First-principles data

Within r²SCAN, bulk GaAs (F-43m) in which 3.12% of the gallium sites are occupied by zirconium (impurity density 6.9×10²⁰ cm⁻³) (periodic charge-neutral doping, pristine r2SCAN lattice constants, SOC not included) (remark: not checked against measurements) is found to have a mean energy of the minority-spin Zr d level in the conduction band (above the valence band edge) of 1.94 eV, a bottom of the minority-spin Zr d level in the conduction band (above the valence band edge) of 1.69 eV, a top of the minority-spin Zr d level in the conduction band (above the valence band edge) of 2.33 eV, a filling of the minority-spin Zr d level in the conduction band of 0.0 % and a share on Zr of the minority-spin Zr d level in the conduction band of 43 %.